Calculations on a slab model of the orthorhombic Pca21 ZrO2 (011) surface (free-standing, 8 cation layers) (polar axis c, with 2 × (OH⁻ added on the positive face and H⁺ added on the negative face) per 38 Å² cell) with r2SCAN+rVV10 (remark: not checked against measurements; includes the effect of the field from its faces' net charge; it may have no barrier to the lower form; only metastable) yield a relative energy (vs. this slab's lowest-energy structure found) of 6 meV per cation.